LDA predicts that a niobium dopant on a tantalum site in AlB2-type TaB₂ (25% Nb) has a density of states within about 0.4 eV of the Fermi level of 0.309 states/eV per atom.
PET-OMat-S+D3(BJ) (machine-learned potential) gives a neutral Bi vacancy (site 2 of 2) in Bi2Sb2SeTe5 [Cm] (30-atom cell, from the pure elements) a formation energy of 2.0 eV.
r2SCAN predicts that a (100) slab of YCuAsP [P4/nmm] (3.8 Å film) has a density of states within about 0.2 eV of the Fermi level of 0.310 states/eV per atom.
MACE-MPA-0 (machine-learned potential) predicts that a (100) slab of body-centered tetragonal Sn [I4/mmm] (10.9 Å film) (remark: doubtful) has a surface energy of 0.3 J/m². As measured, Sn (I41/amd) has a mean surface energy of 0.685 J/m² (in Sn vapour, wire stretching).
LDA gives a (0001) slab of beta-Ge₃N₄ [P6₃/m] (6.2 Å film) an electron affinity of 5.6 eV.
PET-OMat-S (machine-learned potential) gives a neutral cadmium monovacancy in MgCdS₂ [P3m1] (36-atom cell, from the pure elements) a formation energy of 4.0 eV.
r2SCANh predicts that a nitrogen dopant on an oxygen site (site 6 of 8) in Hf₂ZrTiO₈ [Pmm2] (6.25% N) has a calculated gap between filled and empty levels of 2.039 eV, a net spin moment of the cell of 1 μB and a largest spin moment on one atom of 0.547 μB.
PBEsol gives Pb₃ZrTi₂O₉ [Pm] a lattice constant a of 5.797 Å, a lattice constant b of 3.960 Å and a lattice constant c of 8.938 Å.